Simulation summary

According to r²SCAN with spin–orbit coupling, electrons in Ca3As2P (P-62m) (remark: The undoped crystal's own electrons and holes change the coefficient by 10 μV/K or more up to 10¹⁹ per cm³ at 300 K, up to 10¹⁹ at 600 K and up to 10²⁰ at 900 K, and the second set's often at heavier doping and lower temperature too. Those values hang on the gap, and on giving electrons and holes the same relaxation time. r2SCAN usually makes a gap too narrow. HSE06 gives these bands a gap of 0.37 eV) has a maximum power factor divided by relaxation time at 300 K of 20 ×10¹⁰ W/(m K² s), a maximum power factor divided by relaxation time at 600 K of 54 ×10¹⁰ W/(m K² s) and a maximum power factor divided by relaxation time at 900 K of 84 ×10¹⁰ W/(m K² s).

According to r²SCAN+U with spin–orbit coupling, valence-band holes in Na2NiO2 (Cmc2_1) has a maximum power factor divided by relaxation time at 300 K of 37 ×10¹⁰ W/(m K² s), a maximum power factor divided by relaxation time at 600 K of 52 ×10¹⁰ W/(m K² s) and a maximum power factor divided by relaxation time at 900 K of 57 ×10¹⁰ W/(m K² s).

According to r²SCAN with spin–orbit coupling, electron carriers in CsSn2Cl5 (I4/mcm) has a largest ratio of power factor to scattering time at 300 K with a thermopower of at least 100 μV/K in magnitude of 7.2 ×10¹⁰ W/(m K² s).

At the HSE06 with spin–orbit coupling level, electrons in Ag3Sc3ZrS8 (R-3m) shows a maximum power factor divided by relaxation time at 300 K of 23 ×10¹⁰ W/(m K² s), a maximum power factor divided by relaxation time at 600 K of 56 ×10¹⁰ W/(m K² s) and a maximum power factor divided by relaxation time at 900 K of 77 ×10¹⁰ W/(m K² s).

According to r²SCAN with spin–orbit coupling, valence-band holes in TeSO4 (Ima2) has a maximum power factor divided by relaxation time at 300 K of 13 ×10¹⁰ W/(m K² s), a maximum power factor divided by relaxation time at 600 K of 23 ×10¹⁰ W/(m K² s) and a maximum power factor divided by relaxation time at 900 K of 28 ×10¹⁰ W/(m K² s).

According to HSE06 with spin–orbit coupling, electron carriers in chalcopyrite silver indium sulfide (I-42d) has a maximum power factor divided by relaxation time at 300 K of 1.6 ×10¹⁰ W/(m K² s), a maximum power factor divided by relaxation time at 600 K of 4.4 ×10¹⁰ W/(m K² s) and a maximum power factor divided by relaxation time at 900 K of 7.9 ×10¹⁰ W/(m K² s).

At the HSE06 with spin–orbit coupling level, electron carriers in AgAlSnS4 (Imma) shows a maximum power factor divided by relaxation time at 300 K of 2.9 ×10¹⁰ W/(m K² s), a maximum power factor divided by relaxation time at 600 K of 11 ×10¹⁰ W/(m K² s) and a maximum power factor divided by relaxation time at 900 K of 22 ×10¹⁰ W/(m K² s).

According to HSE06 with spin–orbit coupling, electron carriers in SrGaSbO (P6_3mc) has a maximum power factor divided by relaxation time at 300 K of 22 ×10¹⁰ W/(m K² s), a maximum power factor divided by relaxation time at 600 K of 62 ×10¹⁰ W/(m K² s) and a maximum power factor divided by relaxation time at 900 K of 100 ×10¹⁰ W/(m K² s).